Simulation summary

Within harmonic transition-state theory on r²SCAN+rVV10//rev-vdW-DF2, the elementary step RhCl(CO)2* → Rh(CO)2* + Cl* on O-covered Rh(211) with 7.5 preadsorbed O atoms per nm² (lateral cell area: 1.07 nm²) (remark: the same calculation in rev-vdW-DF2 missed its lab check on clean surfaces' barriers; the barrier may be too high, as the path starts above the reactants' lowest state; the layer rearranges into a higher form than its reference, and a lower one may exist; the slab's lower magnetic state isn't used; may be too fast, as any rise to the separated fragments isn't counted) is found to have a log10 of the reaction probability per collision from the gas (300 °C, if the layer doesn't block it) of 0.0.

HCOOH* → HCO* + OH* on C2H5-precovered Ru(10-15) (5.9 C2H5/nm²) (lateral cell area: 1.35 nm²) was studied in harmonic transition-state theory on rev-vdW-DF2 (remark: this method missed its lab check on clean surfaces' barriers; the layer has a lower arrangement that the search missed; the barrier may be too high, as the path starts above the reactants' lowest state; the layer rearranges into a higher form than its reference, and a lower one may exist; the search may have missed a lower arrangement of the layer; any barrier to entering the layer is left out), where its log10 of the reaction probability per collision from the gas (300 °C, if the layer doesn't block it) equals -7.0.

Within harmonic transition-state theory on rev-vdW-DF2, the elementary step HCHO* → HCO* + H* on CH2CHCH2-covered Ir(111) with 2.9 preadsorbed CH2CHCH2 per nm² (lateral cell area: 1.03 nm²) (remark: this method missed its lab check on clean surfaces' barriers; any barrier to entering the layer is left out; the saddle is mainly another motion than the bond's breaking) is found to have a log10 of the reaction probability per collision from the gas (300 °C, if the layer doesn't block it) of 0.0.

HCOOH(ads) → HCOO(ads) + H(ads) on acetylacetonate-covered Mo(321) (1.8 ligands/nm²) (1.67 nm² cell, acac: acetylacetonate) was studied in harmonic transition-state theory on optB88-vdW//rev-vdW-DF2 (remark: the same calculation in rev-vdW-DF2 missed its lab check on clean surfaces' barriers; the layer has a lower arrangement that the search missed; any barrier to entering the layer is left out), where its log10 of the reaction probability per collision from the gas (300 °C, if the layer doesn't block it) equals 0.0.